{"compound": "1T-NiTe2", "space_group": "P-3m1", "system": "-3% uniaxial strain along [0001], other dimensions held", "method": "PBE+D3(BJ)", "remark": "without LO-TO splitting", "highest Γ-point phonon frequency [cm-1]": 229}
{"compound": "TaMo3N4", "space_group": "C2/m", "method": "PET-OMAD-S (machine-learned potential)", "remark": "without LO-TO splitting", "highest Γ-point phonon frequency [cm-1]": 622}
{"compound": "Tl2SbBi", "space_group": "P4/mmm", "system": "at 6 GPa", "method": "vdW-DF2", "remark": "without LO-TO splitting", "highest Γ-point phonon frequency [cm-1]": 83}
{"compound": "BaHfN2", "space_group": "R3m", "system": "(0001) plane strained biaxially by +1.2%", "method": "DFT-PBEsol", "remark": "without LO-TO splitting", "highest Γ-point phonon frequency [cm-1]": 787}